First-principles data

r2SCAN+rVV10 run on Cs₃CeY₃Se₈ [R-3m] finished: electron density-of-states effective mass = 26 m0, effective density of states in the conduction band at room temperature = 3.4e+21 per cm³, splitting between the lowest and second-lowest conduction bands = 0.18 eV, effective mass of a hole (m*h) = 1.1 m0, density of states effective mass of holes = 2.5 m0, effective density of states for holes at room temperature = 9.9e+19 per cm³
r2SCAN+rVV10 run on OsOCl₃ [P4₂/mnm] finished: absolute value of the spin moment μS at the Os site (SOC included) = 0.72 μ_B
DFT-r2SCAN run on Mn₃GaVSe₈ [R3m] finished: logarithmic volume derivative of the magnetic moment = 0.54, B = 49.4 GPa
DFT-r2SCAN run on Pd12In3Bi [P4/mmm] finished: imaginary part of the interband dielectric function at 3 eV = 11, imaginary part of the interband dielectric function at 5 eV = 5.2